PBEsol, quasi-harmonic to first order predicts that MgPd6BBi in F-43m has a direction-averaged linear CTE at room temperature from PBEsol of 12.7 ppm/K, a PBEsol mean coefficient of linear thermal expansion (CLTE) between 300 and 1000 K of 13.4 ppm/K, a mode-averaged Grüneisen parameter at room temperature calculated with the PBEsol functional of 2.25 and an α_V B_T (300 K, PBEsol) of 5.74 MPa/K.